Calculated properties

compound & space group & system & functional & computed E$_{g}$ [eV] \\
\hline
NiAu$_{2}$Ga$_{2}$ & P3m1 & - & r²SCAN & 0.00 \\
HfCo$_{2}$B$_{2}$ & I4/mmm & (100) face, 6.8 Å film & r²SCAN & 0.00 \\
Ba$_{2}$Pt$_{4}$InSn & P-3m1 & (10-10) face, 12.0 Å film & HSE & 0.00 \\
PdTaF$_{6}$ & C2/m & - & r2SCAN+D3(BJ) & 0.00 \\
Rb2Cd2OSe2 & P-1 & - & HSE & 2.37 \\
LaAuS$_{2}$ & Pmma & - & HSE & 0.71 \\
TlInAl$_{2}$Po$_{4}$ & I422 & - & WC & 0.00 \\
Ti2STe3 & Pm & sheet, 2 layers & r2SCAN+D3(BJ) & 0.00 \\
Pd$_{3}$Te$_{2}$ & R32 & - & HSE & 0.00 \\
SrCaPtAu & - & thin (110)-oriented layer, about 8 Å thick & HSE & 0.00 \\
BaSc4Al5 & P4/mmm & (110) surface, 9.8 Å film & r²SCAN & 0.00 \\
Sr$_{5}$Ta$_{3}$SbO$_{15}$ & P3m1 & - & HSE & 4.17 \\